Calculated properties

Q: What does r2SCAN on r2SCAN+rVV10 geometries give for a Cl atom (bonded to Si; Cl-Si 2.09 Å; one of 2 alike) of intact adsorbed SiCl4 on clean a-InGaZnO4 slab (adsorption density 0.86 nm⁻²) (remark: one small patch, and a learned potential made the glass; at best metastable, as a reacted form is lower)?
A: The Bader atomic charge q(Cl) in the electronic ground state is -0.72 e, the Bader charge of Cl with the core hole (hole charge included) is 0.01 e, the adsorbate Bader electron gain in the core-hole state (overstates charge transfer) is 0.13 and the initial-state Cl 2p3/2 CLS range over like atoms (max − min) is 0.50 eV.

Q: What does r2SCAN on r2SCAN+rVV10 geometries give for a Cl atom (bonded to 3 W of the surface) of reacted MoO2Cl2 (split into ClMoO2 (on W) and Cl (on W)) on clean (110) surface of tungsten (adsorption density 0.88 nm⁻²) (remark: other products may be lower)?
A: The Bader atomic charge q(Cl) in the electronic ground state is -0.64 e, the Bader charge of Cl with the core hole (hole charge included) is -0.12 e and the adsorbate Bader electron gain in the core-hole state (overstates charge transfer) is 0.56.

Q: What does r2SCAN on r2SCAN+rVV10 geometries give for a Cl atom (bonded to 3 Ru of the surface) of adsorbed atomic Cl on Ru(0001) with one fcc-bound H atom per top-layer Ru atom (adsorption density 0.99 nm⁻²)?
A: The Bader atomic charge q(Cl) in the electronic ground state is -0.44 e, the Bader charge of Cl with the core hole (hole charge included) is -0.01 e and the adsorbate Bader electron gain in the core-hole state (overstates charge transfer) is 0.58.

Task: estimate the r2SCAN on r2SCAN+rVV10 geometries result for a Cl atom (bonded to Si) of intact adsorbed SiCl4 on surface-hydroxylated m-HfO2(-111) (2.3 OH_t and 2.3 OH_br per nm²) (adsorption density 0.76 nm⁻²) (remark: at best metastable, as a reacted form is lower).
Answer: Bader atomic charge q(Cl) in the electronic ground state -0.72 e, Bader charge of Cl with the core hole (hole charge included) 0.04 e and adsorbate Bader electron gain in the core-hole state (overstates charge transfer) 0.14